{"formula": "TiSiS4", "sg": "No. 115", "xc": "PBE+D3(BJ)", "elastic stiffness coefficient c13 [GPa]": 9.39, "elastic stiffness coefficient c33 [GPa]": 33.30, "elastic stiffness coefficient c44 [GPa]": 10.08, "Poisson's ratio (Voigt–Reuss–Hill average)": 0.265}
{"formula": "ordered AlP0.6As0.4", "sg": "No. 119", "xc": "LDA", "elastic stiffness coefficient c13 [GPa]": 61.54, "elastic stiffness coefficient c33 [GPa]": 124.2, "elastic stiffness coefficient c44 [GPa]": 60.15, "Poisson's ratio (Voigt–Reuss–Hill average)": 0.263, "empirical-model Hv [GPa]": 7.046, "isotropic aggregate V_P [km/s]": 6.952}
{"formula": "ordered AlAs0.5Sb0.5", "sg": "No. 160", "xc": "PBE", "elastic stiffness coefficient c13 [GPa]": 28.70, "elastic stiffness coefficient c33 [GPa]": 115.0, "elastic stiffness coefficient c44 [GPa]": 29.36}
{"formula": "Hg3SSeTe", "sg": "No. 156", "case": "in the Cd3SSeTe lattice", "xc": "PBE", "remark": "doubtful", "elastic stiffness coefficient c13 [GPa]": 33.59, "elastic stiffness coefficient c33 [GPa]": 75.87, "elastic stiffness coefficient c44 [GPa]": 10.81}
{"formula": "La2I3Br3", "sg": "P-6", "xc": "PBEsol", "elastic stiffness coefficient c13 [GPa]": 26.52, "elastic stiffness coefficient c33 [GPa]": 51.05, "elastic stiffness coefficient c44 [GPa]": 23.06}
{"formula": "CuBiO2", "sg": "No. 99", "xc": "PBE+D3(BJ)", "elastic stiffness coefficient c13 [GPa]": 39.68, "elastic stiffness coefficient c33 [GPa]": 66.49, "elastic stiffness coefficient c44 [GPa]": 10.53, "Poisson's ratio (Voigt–Reuss–Hill average)": 0.362, "isotropic aggregate V_P [km/s]": 3.289, "speed of sound (shear waves, polycrystal) [km/s]": 1.528}
{"formula": "1T-TiSSe", "sg": "P3m1", "xc": "rev-vdW-DF2", "elastic stiffness coefficient c13 [GPa]": 12.44, "elastic stiffness coefficient c33 [GPa]": 44.41, "elastic stiffness coefficient c44 [GPa]": 15.35, "Poisson's ratio (Voigt–Reuss–Hill average)": 0.214}
{"formula": "Ag2BiGaO4", "sg": "No. 164", "xc": "PBEsol", "elastic stiffness coefficient c13 [GPa]": 92.13, "elastic stiffness coefficient c33 [GPa]": 345.1, "elastic stiffness coefficient c44 [GPa]": 11.68, "Poisson's ratio (Voigt–Reuss–Hill average)": 0.394, "isotropic aggregate V_P [km/s]": 4.245, "speed of sound (shear waves, polycrystal) [km/s]": 1.779}
{"formula": "CuAu-type In0.5Ga0.5As", "xc": "LDA", "remark": "doubtful", "elastic stiffness coefficient c13 [GPa]": 50.85, "elastic stiffness coefficient c33 [GPa]": 99.05, "elastic stiffness coefficient c44 [GPa]": 44.56}
{"formula": "hcp Pd", "sg": "P63/mmc", "measured": "Pd (Fm-3m): longitudinal speed of sound 4.68 km/s, transverse speed of sound 1932 m/s (polycrystal, 293 K); Pd (cubic, Fm-3m): Poisson's ratio 0.3893 (298 K)", "xc": "PBEsol", "elastic stiffness coefficient c13 [GPa]": 146.6, "elastic stiffness coefficient c33 [GPa]": 301.1, "elastic stiffness coefficient c44 [GPa]": 32.29, "Poisson's ratio (Voigt–Reuss–Hill average)": 0.398, "isotropic aggregate V_P [km/s]": 4.648, "speed of sound (shear waves, polycrystal) [km/s]": 1.913}
{"formula": "CdHgBr4", "sg": "P-4m2", "xc": "PBE+D3", "elastic stiffness coefficient c13 [GPa]": 12.58, "elastic stiffness coefficient c33 [GPa]": 15.89, "elastic stiffness coefficient c44 [GPa]": 2.48, "Poisson's ratio (Voigt–Reuss–Hill average)": 0.388}
{"formula": "TiSiC2", "sg": "No. 156", "xc": "PBE", "elastic stiffness coefficient c13 [GPa]": 102.8, "elastic stiffness coefficient c33 [GPa]": 351.5, "elastic stiffness coefficient c44 [GPa]": 48.51, "Poisson's ratio (Voigt–Reuss–Hill average)": 0.304, "isotropic aggregate V_P [km/s]": 9.119, "speed of sound (shear waves, polycrystal) [km/s]": 4.842}
{"formula": "Pb2SnTiO6", "sg": "No. 99", "xc": "r2SCAN+rVV10", "elastic stiffness coefficient c13 [GPa]": 91.90, "elastic stiffness coefficient c33 [GPa]": 154.7, "elastic stiffness coefficient c44 [GPa]": 51.13, "Poisson's ratio (Voigt–Reuss–Hill average)": 0.295, "isotropic aggregate V_P [km/s]": 5.082, "speed of sound (shear waves, polycrystal) [km/s]": 2.742}
{"formula": "CaMg2As2", "sg": "No. 164", "xc": "PBE", "elastic stiffness coefficient c13 [GPa]": 24.75, "elastic stiffness coefficient c33 [GPa]": 85.76, "elastic stiffness coefficient c44 [GPa]": 38.26, "Poisson's ratio (Voigt–Reuss–Hill average)": 0.211, "isotropic aggregate V_P [km/s]": 5.418, "speed of sound (shear waves, polycrystal) [km/s]": 3.278}
{"formula": "ordered InSe0.5S0.5", "sg": "No. 160", "xc": "PBE+D3(BJ)", "elastic stiffness coefficient c13 [GPa]": 14.06, "elastic stiffness coefficient c33 [GPa]": 34.87, "elastic stiffness coefficient c44 [GPa]": 10.47, "Poisson's ratio (Voigt–Reuss–Hill average)": 0.269}
{"formula": "HfTaC2", "sg": "No. 123", "xc": "PBEsol", "elastic stiffness coefficient c13 [GPa]": 125.1, "elastic stiffness coefficient c33 [GPa]": 657.1, "elastic stiffness coefficient c44 [GPa]": 189.4, "Poisson's ratio (Voigt–Reuss–Hill average)": 0.210, "isotropic aggregate V_P [km/s]": 6.524, "speed of sound (shear waves, polycrystal) [km/s]": 3.952}
{"formula": "Cd2ZnSeTe2", "sg": "No. 156", "xc": "PBEsol", "elastic stiffness coefficient c13 [GPa]": 31.89, "elastic stiffness coefficient c33 [GPa]": 80.82, "elastic stiffness coefficient c44 [GPa]": 14.77, "Poisson's ratio (Voigt–Reuss–Hill average)": 0.339, "isotropic aggregate V_P [km/s]": 3.489, "speed of sound (shear waves, polycrystal) [km/s]": 1.722}
{"formula": "Zn3SeTe2", "sg": "No. 156", "xc": "r2SCAN", "elastic stiffness coefficient c13 [GPa]": 30.35, "elastic stiffness coefficient c33 [GPa]": 102.1, "elastic stiffness coefficient c44 [GPa]": 23.06, "Poisson's ratio (Voigt–Reuss–Hill average)": 0.289, "isotropic aggregate V_P [km/s]": 4.012, "speed of sound (shear waves, polycrystal) [km/s]": 2.184}
{"formula": "Zr3Ge3N8", "sg": "No. 166", "xc": "PBEsol", "elastic stiffness coefficient c13 [GPa]": 135.4, "elastic stiffness coefficient c33 [GPa]": 371.7, "elastic stiffness coefficient c44 [GPa]": 63.11, "Poisson's ratio (Voigt–Reuss–Hill average)": 0.336, "isotropic aggregate V_P [km/s]": 7.117, "speed of sound (shear waves, polycrystal) [km/s]": 3.540}
{"formula": "SrCdO2", "sg": "No. 123", "case": "in the SrFeO2 lattice", "xc": "PBEsol", "elastic stiffness coefficient c13 [GPa]": 109.7, "elastic stiffness coefficient c33 [GPa]": 181.1, "elastic stiffness coefficient c44 [GPa]": 36.46, "Poisson's ratio (Voigt–Reuss–Hill average)": 0.344, "isotropic aggregate V_P [km/s]": 6.582, "speed of sound (shear waves, polycrystal) [km/s]": 3.208}
{"formula": "Tl2As2TiS6", "sg": "No. 147", "xc": "PBE", "elastic stiffness coefficient c13 [GPa]": 12.83, "elastic stiffness coefficient c33 [GPa]": 27.44, "elastic stiffness coefficient c44 [GPa]": 9.15, "Poisson's ratio (Voigt–Reuss–Hill average)": 0.277, "isotropic aggregate V_P [km/s]": 3.094, "speed of sound (shear waves, polycrystal) [km/s]": 1.719}
{"formula": "PbBi2TiO6", "sg": "No. 146", "xc": "r2SCAN", "elastic stiffness coefficient c13 [GPa]": 56.86, "elastic stiffness coefficient c33 [GPa]": 68.64, "elastic stiffness coefficient c44 [GPa]": 20.35, "Poisson's ratio (Voigt–Reuss–Hill average)": 0.432, "isotropic aggregate V_P [km/s]": 3.425, "speed of sound (shear waves, polycrystal) [km/s]": 1.186}
{"formula": "Tl2IBr", "sg": "P4/mmm", "xc": "LDA", "elastic stiffness coefficient c13 [GPa]": 6.78, "elastic stiffness coefficient c33 [GPa]": 71.14, "elastic stiffness coefficient c44 [GPa]": 2.65}
{"formula": "MgGeNP", "sg": "No. 156", "xc": "PBEsol", "elastic stiffness coefficient c13 [GPa]": 32.41, "elastic stiffness coefficient c33 [GPa]": 155.0, "elastic stiffness coefficient c44 [GPa]": 20.79, "Poisson's ratio (Voigt–Reuss–Hill average)": 0.289, "isotropic aggregate V_P [km/s]": 6.194, "speed of sound (shear waves, polycrystal) [km/s]": 3.376}